Computed values

With r2SCAN, for the best-conducting or the mean polarisation, we obtain for Sr3Mg2In intermetallic (P-3m1) a lowest plasmon energy (best-conducting or mean polarization) of 9.77 eV.
Calculations on LiRhPb4 (I4/mcm) with r2SCAN+rVV10, for the best-conducting or the mean polarisation yield a lowest plasmon energy (best-conducting or mean polarization) of 12.87 eV.
Calculations on YPt5Al2 intermetallic (I4/mmm) with r2SCAN, for the best-conducting or the mean polarisation (remark: above a zero of ε1 at 0.79 eV that is too damped to count) yield a lowest plasmon energy (best-conducting or mean polarization) of 16.20 eV.
With r2SCAN+rVV10, for the best-conducting or the mean polarisation, we obtain for Sc5P3 (P63/mcm) (remark: above a zero of ε1 at 1.03 eV that is too damped to count) a lowest plasmon energy (best-conducting or mean polarization) of 17.25 eV.
Calculations on thorium zinc germanide (ThZnGe2) (I4/mmm) with r2SCAN+rVV10, for the best-conducting or the mean polarisation (remark: above a zero of ε1 at 0.93 eV that is too damped to count) yield a lowest plasmon energy (best-conducting or mean polarization) of 15.16 eV.
With r2SCAN, for the best-conducting or the mean polarisation, we obtain for Ta3Nb7 intermetallic (C2/m) (remark: above a zero of ε1 at 2.06 eV that is too damped to count) a lowest plasmon energy (best-conducting or mean polarization) of 13.61 eV.
Calculations on Sc3Sb2Se (Immm) with r2SCAN+rVV10, for the best-conducting or the mean polarisation (remark: above a zero of ε1 at 0.95 eV that is too damped to count) yield a lowest plasmon energy (best-conducting or mean polarization) of 16.71 eV.
Calculations on C14 Laves phase ScRe2 with r2SCAN, for the best-conducting or the mean polarisation (remark: above a zero of ε1 at 1.05 eV that is too damped to count) yield a lowest plasmon energy (best-conducting or mean polarization) of 17.60 eV.
Calculations on tungsten silicide (W2Si) (Fddd) with r2SCAN, for the best-conducting or the mean polarisation (remark: above a zero of ε1 at 2.21 eV that is too damped to count) yield a lowest plasmon energy (best-conducting or mean polarization) of 23.59 eV.
Calculations on Mg3HfPt4 intermetallic (Pmma) with r2SCAN, for the best-conducting or the mean polarisation (remark: above a zero of ε1 at 0.64 eV that is too damped to count) yield a lowest plasmon energy (best-conducting or mean polarization) of 14.57 eV.
Calculations on Co4Ni3 intermetallic (R3) with r2SCAN+rVV10, for the best-conducting or the mean polarisation (remark: above a zero of ε1 at 6.44 eV that is too damped to count) yield a lowest plasmon energy (best-conducting or mean polarization) of 12.09 eV.
Calculations on Lu2CoAl3 intermetallic (P63/mmc) with r2SCAN, for the best-conducting or the mean polarisation (remark: above a zero of ε1 at 0.43 eV that is too damped to count) yield a lowest plasmon energy (best-conducting or mean polarization) of 15.85 eV.
With r2SCAN, for the best-conducting or the mean polarisation, we obtain for Hf2AlC MAX phase (remark: above a zero of ε1 at 1.93 eV that is too damped to count) a lowest plasmon energy (best-conducting or mean polarization) of 17.66 eV.
Calculations on Zr6CoGa2 intermetallic (P-62m) with r2SCAN, for the best-conducting or the mean polarisation (remark: above a zero of ε1 at 3.21 eV that is too damped to count) yield a lowest plasmon energy (best-conducting or mean polarization) of 16.82 eV.
With r2SCAN, for the best-conducting or the mean polarisation, we obtain for Hf4CN3 (R-3m) (remark: above a zero of ε1 at 2.91 eV that is too damped to count) a lowest plasmon energy (best-conducting or mean polarization) of 19.32 eV.
With r2SCAN, for the best-conducting or the mean polarisation, we obtain for AlB2-type MgB2 (remark: above a zero of ε1 at 2.34 eV that is too damped to count) a lowest plasmon energy (best-conducting or mean polarization) of 20.09 eV.